Within transition-state theory on rev-vdW-DF2//r2SCAN+rVV10, the reaction Hf(NMe2)4 → C8H23HfN4* + H* (by C-H scission; Hf(NMe2)4 = tetrakis(dimethylamido)hafnium) at a full inhibitor layer of 1-octanethiol (bound by OctSH → C8H17S* + ½ H2; 6.1 per nm²), less one molecule per cell, on clean copper (111) surface (cell footprint 1.48 nm², gas pressure set to 10 Pa) (remark: not checked against measurements; from a constrained structure, not a true saddle; with estimated vibrations) is found to have a Arrhenius activation energy of the reaction from the adsorbed state (250 °C) of 5.04 eV, a log10 of the rate constant of the reaction from the adsorbed state in s⁻¹ (250 °C) of -38.6 and a log10 of the reaction probability per collision (250 °C) of -53.7.
Within r2SCAN + T-matrix and Boltzmann transport, an In-for-Al substitution in zinc blende aluminium phosphide (neutral charge state) (remark: this method missed its lab check) is found to have a lattice thermal conductivity at 300 K (1e17 defects/cm³) of 105 W/(m K), a lattice thermal conductivity at 300 K (1e18 defects/cm³) of 101 W/(m K), a lattice thermal conductivity at 300 K (1e19 defects/cm³) of 83.4 W/(m K), a lattice thermal conductivity at 300 K (1e20 defects/cm³) of 47.1 W/(m K) and a lattice thermal conductivity at 300 K (1e21 defects/cm³) of 16.1 W/(m K).